Task: estimate the DFT-LDA result for Ga on the Al site in tetragonal In2AlAs3 (I-4m2) (sublattice concentration 1/5) (remark: doubtful: it includes the strain energy of another functional's geometry).
Answer: ΔE_sub 0.39 eV

Task: estimate the MEAM (force field) result for cubic elemental iron (Fm-3m).
Answer: longitudinal sound velocity v_l (polycrystalline) 5.400 km/s, shear sound speed (polycrystalline) 2.334 km/s and θ_D from elastic constants 345.1 K
Experiment gives Fe (Im-3m) a longitudinal speed of sound of 5960 m/s and a transverse speed of sound of 3240 m/s, or 3.24 km/s (298 K, Armco iron). Experiment gives Fe (phase not stated) a Debye temperature of 453 K (calorimetric, average over temperature range).

Task: estimate the DFT (PBE) result for the (001) surface plane of rocksalt scandium monoantimonide (Fm-3m) (d_slab = 11.8 Å).
Answer: mean distance to the closest neighbouring atom 2.900 Å, geometric slab thickness excluding atomic radii 9.124 Å and shortest interatomic distance d_min 2.851 Å

Task: estimate the DFT (PBE) result for the (10-10) surface plane of hexagonal CaAgP (P-62m) (d_slab = 12.2 Å) (remark: doubtful).
Answer: E_vac − E_F 2.57 eV